[DFT (r2SCAN)] tetragonal Sr4Tl3Pb (space group I4/mmm): mean Bader basin volume V_Bader of Sr = 22.0 Å3, mean Bader basin volume V_Bader of Tl = 44.8 Å3, mean Bader basin volume V_Bader of Pb = 49.5 Å3